Simulation summary

r²SCAN gives Sc4Ni2PdAg in R-3m an average volume per atom of 17.3 Å^3/atom.